MACE-MPA-0 (machine-learned potential) run on ordered In0.8Ga0.2Sb [R3m] (remark: without LO-TO splitting) finished: highest phonon wavenumber at q = 0 (without LO–TO splitting) = 189 1/cm
PW91 run on InGaNSb [R3m] (remark: without LO-TO splitting) finished: highest phonon wavenumber at q = 0 (without LO–TO splitting) = 510 1/cm
PET-OMat-S (machine-learned potential) run on WSiC2 [R3m] (remark: without LO-TO splitting) finished: highest phonon wavenumber at q = 0 (without LO–TO splitting) = 760 1/cm
SevenNet-0 (machine-learned potential) run on LiSbTe2 [P-42_1m] (remark: doubtful: it relaxed to a cell whose proportions differ from the given one's by over 8%; without LO-TO splitting) finished: highest phonon wavenumber at q = 0 (without LO–TO splitting) = 278 1/cm
PET-MAD-S 1.6 (machine-learned potential) run on Nb2W3 [Fmmm] (remark: without LO-TO splitting) finished: highest phonon wavenumber at q = 0 (without LO–TO splitting) = 188 1/cm
PET-OMat-S (machine-learned potential) run on Pb6S5Se [C2/m] (remark: without LO-TO splitting) finished: highest phonon wavenumber at q = 0 (without LO–TO splitting) = 214 1/cm
PBE+D3(BJ) run on InGaS2 [P63mc] (remark: without LO-TO splitting) finished: highest phonon wavenumber at q = 0 (without LO–TO splitting) = 329 1/cm
MACE-MPA-0 (machine-learned potential) run on NiZnAl4 [I422] (remark: without LO-TO splitting) finished: highest phonon wavenumber at q = 0 (without LO–TO splitting) = 318 1/cm
PET-MAD-S 1.6 (machine-learned potential) run on InGaNAs [P3m1] (remark: without LO-TO splitting) finished: highest phonon wavenumber at q = 0 (without LO–TO splitting) = 552 1/cm
optB88-vdW run on NbSnS4 [P2/m] (remark: without LO-TO splitting) finished: highest phonon wavenumber at q = 0 (without LO–TO splitting) = 322 1/cm
MEAM (force field) run on Fe3Co2Ni [P4/mmm] (remark: without LO-TO splitting) finished: highest phonon wavenumber at q = 0 (without LO–TO splitting) = 282 1/cm
PET-MAD-S 1.6 (machine-learned potential) run on GeSi4C [Cm] (remark: without LO-TO splitting) finished: highest phonon wavenumber at q = 0 (without LO–TO splitting) = 725 1/cm